Crystal  Symmetry  System  Method  Remark  Result
β-Si3N4(0001) with NH2 and NH coverages of 6.0 and 6.0 nm⁻²  -  band of the rock of NH2 bonded to Si (7 modes per cell) at the reacting site before the step N-H* + MoF6 → N-MoF5* + HF, slab model with a cell area of 1.5 nm²  DFT-PBEsol  such values missed their lab check in r2SCAN+rVV10  ω_harm (intensity-weighted mean) 870 cm-1
(001)-oriented silicon (2×1 surface, bare apart from the active site)  -  loss peak (mostly the Sn-H stretch of SnH bonded to three Si) in the infrared difference spectrum (after less before, reacting groups only, field normal to the surface, 20 cm-1 line width) of the step Cl* + H* → HCl(g) (at neighbouring atoms of two dimers in one row (Si-Cl and Sn-H)), slab model with a cell area of 2.4 nm²  r2SCAN+rVV10  the product may have lower forms  harmonic frequency 1865 cm-1
amorphous SiO2 with 4.1 OH per nm²  -  band of the rock of CH3 bonded to Si (the highest in wavenumber of 3 such; 2 modes per cell) at the reacting site after the step O-H* + SiMe3(NMe2) → O-SiMe2(NMe2)* + CH4, 1.5 nm² cell  DFT-PBEsol  such values missed their lab check in r2SCAN+rVV10; one small patch, and a learned potential made the glass; the product may have lower forms  ω_harm (intensity-weighted mean) 804 cm-1
o-hafnium dioxide  Pca21, no. 29  C–H defect pair (C_O–H_i), charge -1, at a 4-fold site of O, C1 symmetry, local vibrational mode: the 3rd highest of 3  DFT-r2SCAN  its lab check passed, but had no case like this; may lie within the host's longitudinal optical band  harmonic vibrational frequency 806 cm-1